We ran r2SCAN on Nb incorporated on the Ti sublattice (site 1 of 2) in ordered Hf₀.₂₅Zr₀.₂₅Ti₀.₅Se₂ (Pmm2, orthorhombic) (1/4 substitution) (remark: doubtful) and found that its net spin magnetisation per cell is 0.111 μB and its largest local spin magnetic moment μ_spin is 0.037 μB.

When a neutral Sb vacancy (next to 1 Al and 3 In) in ordered In₀.₅Al₀.₅Sb (P3m1, trigonal) (36 atoms per supercell) is calculated with optB88-vdW (remark: doubtful), the net spin magnetisation per cell is 0.012 μB and the largest local spin magnetic moment μ_spin is 0.001 μB.

When N substituting for C (site 3 of 6) in TiSiC2 (P3m1) (4.17% N) is calculated with LDA (remark: doubtful), the net spin magnetisation per cell is 0.000 μB and the largest local spin magnetic moment μ_spin is 0.000 μB.

We ran PBEsol on Bi incorporated on the Sr sublattice in tetragonal perovskite strontium hafnium oxide (1/8 substitution) and found that its net spin magnetisation per cell is 1 μB and its largest local spin magnetic moment μ_spin is 0.512 μB.

When Cu incorporated on the Zn sublattice in zinc(II) fluoride (Pbcn, orthorhombic) (25% Cu substitution) is calculated with r2SCAN, the net spin magnetisation per cell is 1 μB and the largest local spin magnetic moment μ_spin is 0.788 μB.

When a neutral Sn vacancy in ordered Sn₀.₂Si₀.₈C (R3m, rhombohedral) (40 atoms per supercell) is calculated with vdW-DF2 (remark: doubtful: the moment doesn't fit the electron count, so bands are partly filled on this k-mesh), the net spin magnetisation per cell is 1.125 μB and the largest local spin magnetic moment μ_spin is 0.555 μB.

We ran optB86b-vdW on a neutral K vacancy in potassium chloropalladite (P4/mmm, tetragonal) (28 atoms per supercell) and found that its net spin magnetisation per cell is 0.999 μB and its largest local spin magnetic moment μ_spin is 0.134 μB.

When a neutral Mo vacancy in WMoO6 (P4mm) (32-atom cell) is calculated with PBEsol+U (remark: doubtful: a missing or small moment may come from starting with too little spin, or none), the net spin magnetisation per cell is 0.001 μB and the largest local spin magnetic moment μ_spin is 0.002 μB.

When H substituting for O (site 3 of 4) in KRbAl2Ge2O8 (P3) (12.5% H) is calculated with PBE, the net spin magnetisation per cell is 1 μB and the largest local spin magnetic moment μ_spin is 0.098 μB.

When In substituting for Pb (site 3 of 4) in Pb2ZnO3 (P4mm) (25% In) is calculated with rev-vdW-DF2, the net spin magnetisation per cell is 0.972 μB and the largest local spin magnetic moment μ_spin is 0.258 μB.

When Fe incorporated on the In sublattice (site 2 of 3) in In₃BAs₄ (Pm, monoclinic) (8.33% Fe substitution) is calculated with PBE (remark: doubtful: the moment doesn't fit the electron count, so bands are partly filled on this k-mesh), the net spin magnetisation per cell is 3.742 μB and the largest local spin magnetic moment μ_spin is 3.003 μB.

We ran PBEsol on B substituting for C (next to 4 Si) in SiGeC2 (P-4m2) (1 in 16) (remark: doubtful) and found that its net spin magnetisation per cell is 0.256 μB and its largest local spin magnetic moment μ_spin is 0.056 μB.

We ran LDA on Sb substituting for Se in W3MoS7Se (P3m1) (1 in 4) (remark: doubtful: the moment doesn't fit the electron count, so bands are partly filled on this k-mesh) and found that its net spin magnetisation per cell is 0.568 μB and its largest local spin magnetic moment μ_spin is 0.061 μB.

When Mn incorporated on the Si sublattice in ordered Si₀.₅Ge₀.₅ (P6̄m2, hexagonal) (1/18 substitution) is calculated with r2SCAN, the net spin magnetisation per cell is 3.007 μB and the largest local spin magnetic moment μ_spin is 3.593 μB.

When Co incorporated on the Cu sublattice (site 1 of 2) in enargite (Cu₃AsS₄) (1/12 substitution) is calculated with PBE, the net spin magnetisation per cell is 2.006 μB and the largest local spin magnetic moment μ_spin is 1.635 μB.

When S substituting for As (site 4 of 4) in Ga3Al2PAs4 (R3m) (25% S) is calculated with r2SCAN (remark: doubtful), the net spin magnetisation per cell is 0.079 μB and the largest local spin magnetic moment μ_spin is 0.029 μB.

When a neutral Sb vacancy (next to 6 Te) in a sheet of Sb₂SeTe₂ (35 atoms per supercell) is calculated with HSE06 (remark: doubtful), the net spin magnetisation per cell is 3 μB.

When a neutral As vacancy in a sheet of BAs (32-atom cell) is calculated with RPBE+D3, the net spin magnetisation per cell is 1 μB and the largest local spin magnetic moment μ_spin is 0.922 μB.

When a neutral N vacancy (site 5 of 8) in ordered Ge₁.₅Si₁.₅N₄ (Pm, monoclinic) (28 atoms per supercell) is calculated with PBE (remark: doubtful), the net spin magnetisation per cell is 0.346 μB and the largest local spin magnetic moment μ_spin is 0.098 μB.

We ran r2SCAN on a neutral O vacancy in R-phase bismuth iron oxide (30 atoms per supercell) and found that its net spin magnetisation per cell is 0.000 μB and its largest local spin magnetic moment μ_spin is 3.756 μB.

When a neutral F self-interstitial in barium lithium fluoride (Pm3̄m, cubic) (40 atoms per supercell) is calculated with LAK, the net spin magnetisation per cell is 1 μB and the largest local spin magnetic moment μ_spin is 0.449 μB.

When Mn substituting for Fe in FeAlO3 (R32) (1 in 8) is calculated with PBEsol, the net spin magnetisation per cell is 1 μB and the largest local spin magnetic moment μ_spin is 3.397 μB.

We ran TPSS on Sn substituting for In in YInAlGaO6 (R3) (1 in 4) (remark: doubtful) and found that its net spin magnetisation per cell is 0.926 μB.

We ran LDA on a neutral B vacancy (site 2 of 2) in BN (P-6m2) (36-atom cell) (remark: doubtful: the moment doesn't fit the electron count, so bands are partly filled on this k-mesh) and found that its net spin magnetisation per cell is 0.752 μB and its largest local spin magnetic moment μ_spin is 0.079 μB.